Computed values

Q: What does DFT (r2SCAN) give for stannite-type copper cadmium tin selenide ([110] axis strained uniaxially by +3%)?
A: The unit-cell edge length a is 5.947 Å, the c-axis length is 11.23 Å, the calculated density is 5.637 g/cm^3, the nearest-neighbor distance averaged over all atoms is 2.480 Å, the shortest Sn nearest-neighbour distance is 2.583 Å and the d_max from Sn to its first coordination shell is 2.595 Å.
When unstrained Cu2CdSnSe4 (tetragonal, I-42m) is measured, a = 5.832 Å and the density is 5.75 g/cm³ (experimental density).